First-principles data

Compound & Symmetry & Case & Theory & Remark & Result \\
\hline
MgTaRh$_2$ & No. 139 & Vac$_{\mathrm{Mg}}^{×}$, 32-atom simulation cell, with respect to the elemental phases & BEEF-vdW & doubtful: it includes the strain energy of another functional's geometry & formation energy E$_f$ 1.74 eV \\
La$_2$Ru$_2$GeSi & No. 99 & Pb$_{\mathrm{Si}}$, 1-in-4 replacement & DFT-HSE06 & doubtful: it includes the strain energy of another functional's geometry & substitutional energy 1.66 eV \\
SrInN & P4/nmm & - & PET-MAD-S 1.6 (machine-learned potential) & - & polycrystalline shear modulus in the Voigt-Reuss-Hill approximation 40.67 GPa; Hill-averaged Young's modulus 100.3 GPa; single-crystal elastic constant C11 103.3 GPa; single-crystal elastic constant C12 38.57 GPa; single-crystal elastic constant C13 32.49 GPa; single-crystal elastic constant C33 157.4 GPa \\
Co$_5$NiB$_2$ & No. 5 & - & DFT-r2SCAN & - & mass density 8.471 g/cm3; average nearest-neighbour interatomic distance 2.091 Å; a 9.326 Å; cell parameter along the b axis 8.401 Å; cell parameter along the c axis 4.198 Å; β (conventional cell) 116.6 deg \\